DFT results

With r²SCAN with HSE06 band edges, we obtain for boron at the silicon position (BSi) in Ga$_2$SiS [#122] a transition level above valence band (0/-1) of 0.04 eV and a transition level below conduction band (0/-1) of 2.07 eV.
With r²SCAN with HSE06 band edges, we obtain for interstitial H in Ba3(BO3)As [P63/mmc] (in the growth that favours it most) a formation energy with Fermi level in mid gap of 1.12 eV.
Calculations on Zn vacancy in ZnRhF5 [C2/c] (in the growth that favours it most) with r²SCAN with HSE06 band edges (remark: further charges may be stable) yield a formation energy with Fermi level in mid gap of 0.23 eV.
With DFT-HSE06, we obtain for antisite gallium on the sulfur sublattice (GaS) in tetragonal silver gallium disulfide (remark: further charges may be stable) a transition level above valence band (+3/+1) of 0.30 eV, a transition level below conduction band (+3/+1) of 1.94 eV, a transition level above valence band (+1/0) of 1.31 eV, a transition level below conduction band (+1/0) of 0.94 eV, a transition level above valence band (0/-1) of 1.81 eV and a transition level below conduction band (0/-1) of 0.44 eV.
Calculations on a (11$\bar{1}$)-oriented surface of beta-dinickel diphosphate (terminated by 2 O, with P beneath, from the bulk band edges) with DFT-HSE06 yield an electron affinity of 4.99 eV.
With r²SCAN+rVV10 with HSE06 band edges, we obtain for fluorine at the sulfur position (FS) in 3R-moly disulfide [#160] (Wyckoff site 3a, x = 0, y = 0, z = 0.42) a unpaired electrons (charge +1) of 0.00, a unpaired electrons (charge 0) of 1 and a unpaired electrons (charge -1) of 0.00.
With DFT-r2SCAN, we obtain for a hydrogen interstitial defect complexed with a vacancy on the hafnium sublattice ($\mathrm{H_{i}}$–$\mathrm{V_{Hf}}$) in hafnium(IV) oxide (HfO$_2$) [#29] (remark: the host may rearrange around v_Hf–H_i(0); the host may rearrange around v_Hf(-1); v_Hf can rearrange into a lower defect) a binding energy (positive if they attract) (v_Hf(-1) + H_i(+1) → v_Hf–H_i(0)) of 1.57 eV.
With r²SCAN+rVV10 with HSE06 band edges, we obtain for tin at the bismuth position (SnBi) in Bi$_2$SrO$_4$ [#12] (4i Wyckoff site with reduced coordinates (0.42, 0, 0.73)) an emission width at 300 K (electron capture at charge 0) of 0.55 eV.
With DFT-r2SCAN, we obtain for a (110)-oriented surface of Cu3Au-type Cu$_3$Pd (PdCu-terminated, with 2 Cu beneath and, on the other side, terminated by 2 Cu, with PdCu beneath) a mean surface energy of 1.78 J/m² and a mean tensile surface stress averaged over directions of 1.4 N/m.
Calculations on the (130) surface of Nb5Bi [Cmmm] (ending in Nb over Nb2Bi) with DFT-r2SCAN yield a work function of 3.64 eV.
Calculations on a (110)-oriented surface of PtCe [#63] (Ce-terminated, with Pt beneath) with DFT-r2SCAN yield a tensile surface stress averaged over directions of 1.4 N/m.
With DFT-r2SCAN, we obtain for a (011)-oriented surface of kieserite-type ZnSeO$_4$·H$_2$O (terminated by O (out of 3 O), with 2 O (out of 3 O) and SeH beneath) a surface energy of 0.38 J/m2.